- monoclinic Ga2InSeTe2 (space group No. 8): r2SCAN+D3(BJ) mean atomic volume 30.7 A^3/atom
- ZrS2Br2 (space group C2/m), -1% biaxial strain in the (001) plane: rVV10 calculated direct band gap 1.376 eV
- TiNbP2 (space group R3m), on the lattice of ScNbP2: hybrid DFT (HSE06) N(E) within ~0.2 eV of EF 0.587 states/eV per atom, mean carrier speed at the Fermi energy 3.907 10⁵ m/s
- monoclinic Pb2S2Se4Te (space group No. 5): mBEEF N(E) within ~0.2 eV of EF 0.436 states/eV per atom
- tetragonal B2La2NiPdRh4 (space group No. 139), [001] axis strained uniaxially by -3%: rev-vdW-DF2 N(E) within ~0.2 eV of EF 0.138 states/eV per atom
- LuScAu2O6 (space group P2/m), +3% biaxial strain in the (100) plane: hybrid DFT (HSE06) calculated direct band gap 1.759 eV, strain energy per atom 26.74 meV/atom, ⟨σ∥⟩ (tension positive) 10.19 GPa
- tetragonal Se4TeZn5 (space group No. 119), +2% biaxial strain in (100), no Poisson relaxation: DFT (r2SCAN) strain energy per atom 8.301 meV/atom, ⟨σ∥⟩ (tension positive) 2.667 GPa
- rhombohedral C3InLuN6 (space group No. 146): DFT (PBEsol) hole effective mass (harmonic mean over directions) 1.600 m₀, Voigt–Reuss–Hill shear modulus 25.36 GPa, E_VRH 66.49 GPa, maximum phonon frequency at Γ (simulation cell) 2077 1/cm, alloy formation enthalpy from the R32 parent compounds Lu2C3N6 and In2C3N6 2.336 meV/atom, Poisson's ratio from the Hill-averaged bulk and shear moduli 0.311
- monoclinic Br2CaCl4Pb2 (space group No. 8): rVV10 me* 0.61 m₀
- monoclinic Al6Hf2Zn3Zr (space group No. 12): PET-MAD-S 1.6 (machine-learned potential) ΔHf -0.44 eV atom⁻¹
- cubic AgBiCu (space group No. 216): HISS N(E) within ~0.4 eV of EF 0.313 states/eV per atom
- monoclinic NbNiPt (space group No. 15), (001) plane strained biaxially by +3%: PET-MAD-S 1.6 (machine-learned potential) strain energy per atom 31.59 meV/atom, ⟨σ∥⟩ (tension positive) 10.73 GPa
- tetragonal LaNiP2Rh (space group No. 119): MACE-MPA-0 (machine-learned potential) Voigt–Reuss–Hill shear modulus 49.47 GPa, E_VRH 130.1 GPa, C11 212.2 GPa, C12 77.75 GPa, C13 95.63 GPa, C33 123.0 GPa
- rhombohedral CrRbS2 (space group No. 160), (10-10) plane strained biaxially by -1%: PBEsol0 (remark: doubtful: the step to a band edge, which was taken from another method's bands, may not hold here) calculated electronic band gap 3.07 eV
- pyrochlore Lu2O7Zr2 (space group No. 227): DFT (r2SCAN) hole effective mass (harmonic mean over directions) 1.244 m₀
- NiC2N2SeS (space group Cm): r2SCAN+rVV10 crystallographic density Dx 3.196 g/cm^3, mean nearest-neighbor separation 1.432 Å, unit-cell edge length a 10.51 Å, b-axis length 3.689 Å, c 6.097 Å, cell angle beta (conventional cell) 102.9 °
- rhombohedral Mo2W5 (space group No. 166), constrained to the Ta2W5 lattice: DFT (r2SCAN) N(E) within ~0.2 eV of EF 0.442 states/eV per atom
- trigonal Li2S3SeTa2 (space group No. 156), [1-100] axis strained uniaxially by +1.5%: DFT (PBEsol) static dielectric constant ε0 14.8
- cubic Cu3Ti (space group No. 221): optB88-vdW lowest Γ-point phonon frequency excluding acoustic modes (imaginary reported as negative) 118.8 1/cm
- tetragonal HgPb3Se4 (space group No. 123): hybrid DFT (HSE06) ΔHf -0.45 eV atom⁻¹
- trigonal Au2Ge2ScY (space group No. 156), (0001) plane strained biaxially by +0.8%: hybrid DFT (HSE06) mean atomic volume 19.9 A^3/atom
- Hf2Ti2Ru (space group R-3m): HISS lowest Γ-point phonon frequency excluding acoustic modes (imaginary reported as negative) 126.4 1/cm
- monoclinic Ba2Cu2SSe2 (space group No. 12): DFT (PBEsol) (remark: doubtful) hole effective mass (harmonic mean over directions) 0.538 m₀
- rhombohedral HfO3Zn (space group No. 161), constrained to the ZnTiO3 lattice: DFT (r2SCAN) mean nearest-neighbor separation 1.939 Å, mean Hf-site bond distance (CN = 3) 1.978 Å
- orthorhombic As2La3Sb (space group No. 71): DFT (r2SCAN) mean atomic volume 31.6 A^3/atom
- Li2AlRhO4 (space group P2/m): TPSS calculated direct band gap 1.775 eV
- Ca3Pd2Au (space group P4/mmm): MACE-MPA-0 (machine-learned potential) lowest Γ-point phonon frequency excluding acoustic modes (imaginary reported as negative) 49.55 1/cm
- Ag2Ga2SeTe3 (space group C2): hybrid DFT (HSE06) average distance between Ga and its 4 nearest neighbours 2.589 Å
- monoclinic Sn3Tl7 (space group No. 12): DFT (PBEsol) N(E) within ~0.2 eV of EF 0.421 states/eV per atom
- orthorhombic BaCaSi (space group No. 62): DFT (PBEsol) Voigt–Reuss–Hill shear modulus 19.46 GPa, E_VRH 48.94 GPa, Poisson's ratio from the Hill-averaged bulk and shear moduli 0.258, polycrystalline longitudinal elastic wave velocity vl 4.075 km s⁻¹, isotropic aggregate VS 2.329 km s⁻¹, Debye temperature from elastic constants 243.4 K
- YGe2NbO8 (space group I-4m2): HSE06+BSE exciton binding energy (lowest direct state) 0.850 eV, excitation energy of the lowest-lying bright excitonic state 3.966 eV, refractive index at 589 nm including excitonic effects 2.219
- monoclinic HfNb3S8 (space group No. 12): r2SCAN+D3(BJ) mean atomic volume 20.0 A^3/atom